Calculated properties

wurtzite MgSe (P63mc), Ir substituting for Mg, 6.25% Ir by SCAN+rVV10 => total spin magnetic moment of the cell 3 μB, largest on-site spin moment 1.825 μB
TiNiSi-type MnCoGe by PBEsol+DMFT => max. long-lived d moment (PM state) 3.256 μB, largest instantaneous d-shell magnetic moment 3.468 μB
vanadium monoxide (112̄0) surface (R3̄m), 6.6 Å film by r2SCAN meta-GGA => magnetic moment 1.50 μ_B/atom
AgCuTl₂Cl₆ (I4/mmm) by DFT (PBEsol) => mean density of states in a window of roughly ±0.4 eV centred on EF 0.225 states/eV per atom
PtIn₅ (100) surface (P2₁/m), 8.3 Å film by r2SCAN meta-GGA => specific surface energy 0.58 J m-2
MgNi₅, thin film exposing the (010) face, about 11 Å thick, with Pt for the outermost Ni by HSE06 hybrid DFT => mean density of states in a window of roughly ±0.2 eV centred on EF 0.293 states/eV per atom, spin polarization ratio near the Fermi energy 2.01 %, largest on-site spin moment 0.894 μB
V₂Pt₉Au (P4/mmm), Co substitutional on Pt (site 4 of 4), 1 in 18 by DFT (PBEsol) => substitution energy 0.31 eV
ScIn4N5 (Cm) by HSE06 hybrid DFT => minimum distance between any two atoms 2.094 Å